Compound, Symmetry, Case, Theory, Remark, Result
HfZr2N, C2, +0.5% uniaxial strain along [100], HSE06, -, volume 18.0 Å³ per atom
wolframite InO4Ta, -, under biaxial strain of -1% in the (001) plane, HSE06, -, lowest optical phonon at the zone centre (negative if imaginary) 110.8 cm⁻¹
InMnSn, "Pmmm, orthorhombic", -, PET-OMat-S (machine-learned potential), -, bulk modulus 31 GPa
BrGaI, "C2/m, monoclinic", -, r2SCAN+D3(BJ), doubtful: the cell and its end members may not have kept one structure, energy of mixing from GaI2 and GaBr2 in the C2/m structure 4.574 meV/atom